Formula	Symmetry	Method	Result
CaBi6V4O20	P-1	r²SCAN	electron DOS effective mass 4.3 m_0; N<sub>C</sub> (300 K) 2.3e+20 cm⁻³; splitting between the lowest and second-lowest conduction bands 0.12 eV; hole effective mass 3.4 m_0; hole DOS effective mass 4.3 m_0; effective density of states for holes at room temperature 2.2e+20 cm⁻³
TlSr<sub>2</sub>YCl<sub>8</sub>	#10	r²SCAN+rVV10	electron effective mass along a direction 10° from [101] 4.3 m_0; electron effective mass along a direction 11° from [10−1] 8.2 m_0